short-circuited thin-film capacitor of (001)-oriented P4mm BaTiO3 contacted by the RuO2 planes of two SrRuO3(001) electrodes, 17 cation planes thick, ending in BaO, cubic perovskite SrRuO3 strained to fit the film, abrupt single-domain model, with Pb in place of all the outermost cations at its top interface by TASK on r2SCAN+rVV10 geometries (remark: not checked against measurements; sensitive to spin; a band edge is near the Fermi level in r2SCAN+rVV10, so carriers may spill into the film) → shift in the average of the top and bottom electron barriers on switching the polarization from down to up 0.14 eV
orthorhombic (Pca2_1) Hf0.5Zr0.5O2(001) ferroelectric capacitor with Mo(110) electrodes at zero bias, 8 cation planes thick, ordered alloy, bcc Mo strained to fit the film, abrupt single-domain model, polarization counted from cubic fluorite, with 1/2 O added for each outermost cation at its top interface by RPBE on r2SCAN+rVV10 geometries (remark: not checked against measurements) → shift in the average of the top and bottom electron barriers on switching the polarization from down to up 0.14 eV, E_up − E_down per unit area -0.12 J m-2
short-circuited Al(111)/wurtzite Al0.67Sc0.33N(0001)/Al(111) capacitor, 8 cation planes thick, ordered alloy with zigzag chains of the rarer cation, fcc Al strained to fit the film, abrupt single-domain model, with 1 N added for each outermost cation at its top interface by TASK on r2SCAN+rVV10 geometries (remark: not checked against measurements; an electrode reconstructed; a band edge is near the Fermi level in r2SCAN+rVV10, so carriers may spill into the film) → shift in the average of the top and bottom electron barriers on switching the polarization from down to up -1.05 eV
short-circuited thin-film capacitor of (001)-oriented P4mm PbTiO3 contacted by the SrO planes of two SrRuO3(001) electrodes, 17 cation planes thick, ending in TiO2, cubic perovskite SrRuO3 strained to fit the film, abrupt single-domain model, with Sn in place of all the outermost cations at its top interface by RPBE on r2SCAN+rVV10 geometries (remark: not checked against measurements; sensitive to spin; a band edge is near the Fermi level in r2SCAN+rVV10, so carriers may spill into the film; carriers spilled into the film in r2SCAN+rVV10, so barriers and fields reflect a pinned band edge, not the interface) → shift in the average of the top and bottom electron barriers on switching the polarization from down to up 0.05 eV
orthorhombic (Pca2_1) Hf0.5Zr0.5O2(111) ferroelectric capacitor with Ru(0001) electrodes at zero bias, 6 cation planes thick, ordered alloy, hcp Ru strained to fit the film, abrupt single-domain model, polarization counted from cubic fluorite, with 1/2 O removed and 1/2 F added for each outermost cation at its top interface by r2SCAN+rVV10 (remark: not checked against measurements) → shift in the average of the top and bottom electron barriers on switching the polarization from down to up 0.01 eV, E_up − E_down per unit area -0.08 J m-2, top-electrode voltage that equalises the energies of the two polarisation states (to first order) 0.12 V
shorted MIM structure with TiC(001) plates and a (001)-oriented P4mm BaTiO3 insulator, 16 cation planes thick, ending in TiO2 below and BaO above, rock-salt TiC strained to fit the film, abrupt single-domain model by PBEsol on r2SCAN+rVV10 geometries (remark: not checked against measurements; the electrode is strained by up to 8.2%; a band edge may be pinned at the Fermi level; sensitive to the k-mesh; carriers spilled into the film in r2SCAN+rVV10, so barriers and fields reflect a pinned band edge, not the interface) → shift in the average of the top and bottom electron barriers on switching the polarization from down to up 0.59 eV
T-phase (P4mm) PbTiO3 (001) layer between two grounded Pt (001) contacts, 17 cation planes thick, ending in TiO2, fcc Pt strained to fit the film, abrupt single-domain model, with Zr in place of all the outermost cations at its top interface by LDA on r2SCAN+rVV10 geometries (remark: not checked against measurements; a band edge is near the Fermi level in r2SCAN+rVV10, so carriers may spill into the film) → shift in the average of the top and bottom electron barriers on switching the polarization from down to up 0.81 eV
a shorted capacitor of wurtzite Al0.67Sc0.33N (0001) between Ti-ended TiN(111) electrodes, 8 cation planes thick, ordered alloy with zigzag chains of the rarer cation, rock-salt TiN strained to fit the film, abrupt single-domain model, with 1 N added for each outermost cation at its top interface by TASK on r2SCAN+rVV10 geometries (remark: not checked against measurements; the electrode is strained by up to 5.6%; an electrode reconstructed) → shift in the average of the top and bottom electron barriers on switching the polarization from down to up -0.59 eV
T-phase (P4mm) KNbO3 (001) layer between two grounded Al (001) contacts, 16 cation planes thick, ending in NbO2 below and KO above, fcc Al strained to fit the film, abrupt single-domain model by r2SCAN+rVV10 (remark: not checked against measurements; an electrode reconstructed; sensitive to the k-mesh; carriers spilled into the film in r2SCAN+rVV10, so barriers and fields reflect a pinned band edge, not the interface) → shift in the average of the top and bottom electron barriers on switching the polarization from down to up -0.13 eV
orthorhombic (Pca2_1) Hf0.5Zr0.5O2(001) ferroelectric capacitor with W(110) electrodes at zero bias, 8 cation planes thick, ordered alloy, bcc W strained to fit the film, abrupt single-domain model, polarization counted from cubic fluorite, with 1/2 O removed and 1/2 N added for each outermost cation at its top interface by TASK on r2SCAN+rVV10 geometries (remark: not checked against measurements) → shift in the average of the top and bottom electron barriers on switching the polarization from down to up -0.46 eV
short-circuited Pt(111)/wurtzite Al0.67Sc0.33N(0001)/Pt(111) capacitor, 8 cation planes thick, ordered alloy with zigzag chains of the rarer cation, fcc Pt strained to fit the film, abrupt single-domain model, with 1/3 N added for each outermost cation at its top interface by r2SCAN+rVV10 (remark: not checked against measurements) → shift in the average of the top and bottom electron barriers on switching the polarization from down to up -0.20 eV, E_up − E_down per unit area -0.39 J m-2, top-electrode voltage that equalises the energies of the two polarisation states (to first order) 0.18 V
a shorted capacitor of tetragonal (P4mm) BaTiO3 (001) between Ir-ended IrAl(001) electrodes, 16 cation planes thick, ending in TiO2 below and BaO above, CsCl-type IrAl strained to fit the film, abrupt single-domain model by PBEsol on r2SCAN+rVV10 geometries (remark: not checked against measurements; the electrode is strained by up to 6.2%; a band edge may be pinned at the Fermi level; carriers spilled into the film in r2SCAN+rVV10, so barriers and fields reflect a pinned band edge, not the interface) → shift in the average of the top and bottom electron barriers on switching the polarization from down to up 0.62 eV
shorted capacitor of polar (Pca21) Hf0.5Zr0.5O2 (001) on Ti-ended TiN(111) and under W(110), 8 cation planes thick, ordered alloy, rock-salt TiN and bcc W strained to fit the film, abrupt single-domain model, polarization counted from cubic fluorite by LDA on r2SCAN+rVV10 geometries (remark: not checked against measurements) → shift in the average of the top and bottom electron barriers on switching the polarization from down to up 0.50 eV, E_up − E_down per unit area -0.59 J m-2
a shorted capacitor of wurtzite Al0.67Sc0.33N (0001) on Ti-ended TiN(111) and under Al(111), 8 cation planes thick, ordered alloy with zigzag chains of the rarer cation, rock-salt TiN and fcc Al strained to fit the film, abrupt single-domain model by TASK on r2SCAN+rVV10 geometries (remark: not checked against measurements; the bottom electrode is strained by up to 5.6%; an electrode reconstructed) → shift in the average of the top and bottom electron barriers on switching the polarization from down to up -0.64 eV